Pt3Sb (space group I4/mmm), (103) surface; r2SCAN; E_vac − EF: 4.62 eV